Compound & Space group & Theory & Incompressibility [GPa] \\
\hline
Ga$_{2}$CuAuLa & No. 129 & GGA-PBEsol & 100 \\
Hf4Bi3Sb5 & Fmm2 & PET-MAD-S 1.6 (machine-learned potential) & 87 \\
Zn$_{2}$Au$_{2}$La & No. 139 & GGA-PBEsol & 97 \\
GaIn$_{7}$Te$_{4}$Se$_{4}$ & No. 6 & rVV10 & 26 \\
AlW$_{5}$ & No. 12 & SevenNet-0 (machine-learned potential) & 288 \\
Bi$_{5}$Au$_{3}$Sb & No. 157 & PET-OMat-S (machine-learned potential) & 59 \\
Al$_{4}$Cu$_{2}$Co & No. 8 & GGA-PBEsol & 123 \\
NiPtHf$_{2}$Si$_{2}$ & No. 160 & r²SCAN & 168 \\
In$_{3}$AuSr$_{2}$ & No. 8 & GGA-PBEsol & 47 \\
AlRuMnTi & No. 216 & PET-OMat-S (machine-learned potential) & 178 \\
Cd$_{4}$MgS$_{5}$ & No. 82 & GGA-PBEsol & 61 \\
Ru$_{6}$Hf$_{2}$C & No. 225 & PET-OMat-S (machine-learned potential) & 244 \\